{"formula": "Cs2AgAuCl2F4", "sg": "Fmmm", "xc": "DFT-HSE06", "hole effective mass (harmonic mean over directions) [m_0]": 0.537}
{"formula": "trigonal Ca3Mg4Y2(11-20) slab", "sg": "P-3m1", "case": "film 11.0 angstroms in thickness", "xc": "HISS", "WF [eV]": 3.31}
{"formula": "monoclinic CuInSTe", "sg": "Cc", "xc": "PET-MAD-S 1.6 (machine-learned potential)", "lowest zone-center optical phonon frequency (negative if imaginary) [cm^-1]": 60.70}
{"formula": "hexagonal AgAl(0001) slab", "sg": "P63/m", "case": "film 9.4 angstroms in thickness", "xc": "SCAN+rVV10", "density of states within about 0.2 eV of the Fermi energy [states/eV per atom]": 0.289}
{"formula": "tetragonal Pd4Si2Sr", "sg": "P42/mnm", "case": "neutral vacancy on the Pd sublattice, 28-atom simulation cell, with respect to the elemental phases", "xc": "DFT (LDA)", "remark": "doubtful: it includes the strain energy of another functional's geometry", "E_f [eV]": 2.32}
{"formula": "orthorhombic Ge2MoSi4Ti2(001) slab", "sg": "C222", "case": "film 19.6 angstroms in thickness", "xc": "HSEsol", "WF [eV]": 3.75}
{"formula": "orthorhombic AgAu3Sr2", "sg": "Fmmm", "xc": "DFT-PBEsol", "density of states within about 0.4 eV of the Fermi energy [states/eV per atom]": 0.351}
{"formula": "trigonal C3HfNb2", "sg": "P-3m1", "xc": "DFT-PBEsol", "density of states within about 0.4 eV of the Fermi energy [states/eV per atom]": 0.308}
{"formula": "monoclinic AsGaIn2P2", "sg": "Cm", "case": "Hg dopant on an In site (next to 1 As and 3 P), on 1 of 12 sublattice sites", "xc": "DFT-r2SCAN", "unit-cell parameter a [angstrom]": 13.64, "unit-cell edge length b [angstrom]": 4.074, "c-axis length [angstrom]": 5.872, "mean distance between the dopant and its 4 nearest neighbours [angstrom]": 2.565, "atomic volume change ΔΩ/Ω_0 [%]": -0.236}
{"formula": "cubic AlCo4Ta", "sg": "F-43m", "xc": "PET-OMat-S (machine-learned potential)", "average volume per atom [Å^3/atom]": 12.2}
{"formula": "tetradymite-type Bi2Se2Te", "case": "Ta dopant on a Bi site, on 1 of 14 sublattice sites", "xc": "r2SCAN+rVV10", "ΔE_sub [eV]": 0.71}
{"formula": "hP12-B2W", "case": "Bi dopant on a W site, on 1 of 16 sublattice sites", "xc": "DFT-r2SCAN", "ΔE_sub [eV]": 7.87}